Computed values

InF3 (space group Pm-3m), -2.4% biaxial strain in the (001) plane / r2SCAN / strain energy per atom: 19.71 meV atom⁻¹ / ⟨σ∥⟩ (tension positive): -7.254 GPa
monoclinic RuO4 (space group C2/c), +1.5% biaxial strain in the (100) plane / LDA / strain energy per atom: 0.863 meV atom⁻¹ / ⟨σ∥⟩ (tension positive): 0.685 GPa
Ba2SrTi3O9 (space group P3m1), +1.5% biaxial strain in the (001) plane / MACE-MPA-0 (machine-learned potential) (remark: doubtful: the cells may differ in a second way, such as a distortion that only some of them made, so their differences needn't come from the stated change) / strain energy per atom: 4.410 meV atom⁻¹ / ⟨σ∥⟩ (tension positive): 3.636 GPa
Co4Hf4Ge7 (space group I4/mmm), +1% biaxial strain in the (001) plane / PBE / strain energy per atom: 3.336 meV atom⁻¹ / ⟨σ∥⟩ (tension positive): 3.479 GPa
WNbS2Se2, two-dimensional crystal, -0.75% biaxial strain in its plane / SevenNet-0 (machine-learned potential) / strain energy per atom: 1.310 meV atom⁻¹ / average in-plane stress σ2D (+ tensile, − compressive): -0.888 N/m
KTaO3 (space group Pm-3m), +3% uniaxial strain along [110], other dimensions held / PBEsol / strain energy per atom: 11.79 meV atom⁻¹ / σ (uniaxial, tension positive): 10.10 GPa
tetragonal WTiO4 (space group I-4m2), -1.5% biaxial strain in the (001) plane / PET-MAD-S 1.6 (machine-learned potential) / strain energy per atom: 10.34 meV atom⁻¹ / ⟨σ∥⟩ (tension positive): -10.33 GPa
cubic Co4MoNb (space group F-43m), +3% uniaxial strain along [111], other dimensions held / PBEsol (remark: doubtful) / strain energy per atom: 13.17 meV atom⁻¹
GaN, +4.5% biaxial strain in the (0001) plane, other dimensions held / LDA / strain energy per atom: 62.91 meV atom⁻¹ / ⟨σ∥⟩ (tension positive): 18.01 GPa
trigonal Ga3InSe3S (space group P3m1), -0.8% biaxial strain in the (0001) plane / PBE+D3(BJ) / strain energy per atom: 1.114 meV atom⁻¹ / ⟨σ∥⟩ (tension positive): -0.840 GPa
Ga2Al2As3Bi (space group Pm), -1% uniaxial strain along [100] / RPBE / strain energy per atom: 0.697 meV atom⁻¹ / σ (uniaxial, tension positive): -0.836 GPa
monoclinic Sn2InCuAg4 (space group Pm), -1% biaxial strain in the (010) plane / r2SCAN (remark: doubtful) / strain energy per atom: 1.140 meV atom⁻¹
orthorhombic In8CuAu (space group C222), -3% biaxial strain in the (001) plane / PET-OMat-S (machine-learned potential) / strain energy per atom: 7.552 meV atom⁻¹ / ⟨σ∥⟩ (tension positive): -1.541 GPa
rhombohedral AlScO3 (space group R32), +0.75% biaxial strain in the (11-20) plane / MACE-MPA-0+D3(BJ) (machine-learned potential) / strain energy per atom: 1.223 meV atom⁻¹ / ⟨σ∥⟩ (tension positive): 2.556 GPa
orthorhombic PdPtSi2 (space group Pmc2_1), -3% biaxial strain in the (001) plane / SevenNet-0 (machine-learned potential) / strain energy per atom: 13.98 meV atom⁻¹ / ⟨σ∥⟩ (tension positive): -4.585 GPa
Ca2Cu (space group Pnma), +3.6% uniaxial strain along [100], other dimensions held / PET-OMat-S (machine-learned potential) / strain energy per atom: 4.354 meV atom⁻¹ / σ (uniaxial, tension positive): 1.211 GPa